{"formula": "CaCu2O2", "sg": "I41/amd", "case": "(100) surface", "xc": "r²SCAN", "remark": "may be polar", "specific surface energy [J m-2]": 0.98}
{"formula": "sulfur", "sg": "R-3, #148", "case": "(14-50)-oriented surface", "xc": "r2SCAN+D4", "specific surface energy [J m-2]": 0.12}
{"formula": "GdRuO4", "sg": "Pc, #7", "case": "(10-1)-oriented surface", "xc": "r²SCAN", "remark": "may be polar", "specific surface energy [J m-2]": 1.20}
{"formula": "Mn3TiTc2O9", "sg": "Cc, #9", "case": "(101)-oriented surface", "xc": "r2SCAN+U", "specific surface energy [J m-2]": 1.33}
{"formula": "Tc2OBr2Cl4", "sg": "C2/m, #12", "case": "(20-3)-oriented surface", "xc": "r2SCAN+rVV10", "specific surface energy [J m-2]": 0.17}
{"formula": "Cu2RhIrRe2S8", "sg": "I-4, #82", "case": "(001)-oriented surface", "xc": "r²SCAN", "specific surface energy [J m-2]": 0.90}
{"formula": "ThMn2Al3", "sg": "P6/mmm, #191", "case": "(11-21)-oriented surface", "xc": "r²SCAN", "specific surface energy [J m-2]": 1.57}
{"formula": "Y3TiPd12", "sg": "Im-3m", "case": "(100) surface", "xc": "r²SCAN", "specific surface energy [J m-2]": 1.75}
{"formula": "Ti3TcO8", "sg": "C222", "case": "(101) surface", "xc": "r²SCAN", "specific surface energy [J m-2]": 0.86}
{"formula": "Al2V2O7", "sg": "P-1, #2", "case": "(-121)-oriented surface", "xc": "r²SCAN", "specific surface energy [J m-2]": 0.91}
{"formula": "K5Ti6Te12", "sg": "P1, #1", "case": "(011)-oriented surface", "xc": "r2SCAN+rVV10", "specific surface energy [J m-2]": 0.16}
{"formula": "Sr2NiN2", "sg": "I4/mmm", "case": "(001) surface", "xc": "r2SCAN+rVV10", "specific surface energy [J m-2]": 0.84}
{"formula": "Fe9Si", "sg": "P4/mmm", "case": "(105) surface", "xc": "r²SCAN", "specific surface energy [J m-2]": 2.37}
{"formula": "Fe5B3", "sg": "I4/mcm, #140", "case": "(112)-oriented surface", "xc": "r²SCAN", "specific surface energy [J m-2]": 2.70}
{"formula": "Mo3Mn", "sg": "Fm-3m, #225", "case": "(221)-oriented surface", "xc": "r²SCAN", "specific surface energy [J m-2]": 2.80}
{"formula": "LuCo", "sg": "I4_1/amd, #141", "case": "(101)-oriented surface", "xc": "r²SCAN", "specific surface energy [J m-2]": 1.63}
{"formula": "Cs4Pt(N3)2", "sg": "I-42d", "case": "(103) surface", "xc": "r2SCAN+rVV10", "specific surface energy [J m-2]": 0.27}
{"formula": "Ta2WSi", "sg": "P4_2/nbc, #133", "case": "(001)-oriented surface", "xc": "r²SCAN", "specific surface energy [J m-2]": 2.93}
{"formula": "W4Tc", "sg": "I4/m, #87", "case": "(231)-oriented surface", "xc": "r²SCAN", "specific surface energy [J m-2]": 3.60}
{"formula": "ZrNb3Mn8", "sg": "Cm, #8", "case": "(20-1)-oriented surface", "xc": "r²SCAN", "specific surface energy [J m-2]": 2.33}
{"formula": "Mn2CuZn", "sg": "P4mm, #99", "case": "(110)-oriented surface", "xc": "r²SCAN", "specific surface energy [J m-2]": 1.30}
{"formula": "Ta5Ni6Sn6", "sg": "Cm", "case": "(001) surface, no spin", "xc": "r²SCAN", "specific surface energy [J m-2]": 1.78}
{"formula": "K3BaNb2Mo2O12", "sg": "Fdd2", "case": "(210) surface", "xc": "GGA-PBEsol", "specific surface energy [J m-2]": 1.14}
{"formula": "V5Rh3", "sg": "P-4m2", "case": "(110) surface", "xc": "r²SCAN", "specific surface energy [J m-2]": 2.69}
{"formula": "CoPdSi", "sg": "P-62m", "case": "(21-31) surface", "xc": "r²SCAN", "specific surface energy [J m-2]": 1.71}
{"formula": "Fe4CoB3", "sg": "I4/mcm, #140", "case": "(310)-oriented surface", "xc": "GGA-PBEsol", "specific surface energy [J m-2]": 3.28}
{"formula": "Na4CdOF4", "sg": "I4/mmm, #139", "case": "(001)-oriented surface", "xc": "r²SCAN", "specific surface energy [J m-2]": 0.37}
{"formula": "NaAgNb4Br4F24", "sg": "P-1, #2", "case": "(001)-oriented surface", "xc": "r2SCAN+rVV10", "specific surface energy [J m-2]": 0.13}
{"formula": "Pd2TiO6", "sg": "P42/mnm", "case": "(100) surface", "xc": "r²SCAN", "specific surface energy [J m-2]": 1.54}
{"formula": "Be4P2S", "sg": "I-4m2, #119", "case": "(105)-oriented surface", "xc": "r²SCAN", "specific surface energy [J m-2]": 0.86}
{"formula": "YFe2B2", "sg": "I4/mmm", "case": "(105) surface", "xc": "GGA-PBEsol", "specific surface energy [J m-2]": 2.39}
{"formula": "LaMnCuGe2", "sg": "I-4m2, #119", "case": "(001)-oriented surface", "xc": "r²SCAN", "specific surface energy [J m-2]": 1.24}